Calculations on an O interstitial defect in hexagonal cobalt [#194] (FM order, global-minimum site, CN(O–Co) = 6) with RPBE yield a shortest oxygen-cobalt distance of 1.93 angstrom and a distance from O to the nearest ideal Co lattice site of 1.77 angstrom.

Calculations on O trapped at a vacancy of Co in CoAl [Pm-3m] (O next to 1 Co and 4 Al) with DFT (r2SCAN) (remark: run without spin, though r2SCAN would give the crystal moments) yield a shortest oxygen-cobalt distance of 1.90 angstrom, a shortest oxygen-aluminum distance of 1.95 angstrom and a d(O–V_Co) with the vacancy at the nearest ideal Co site of 1.15 angstrom.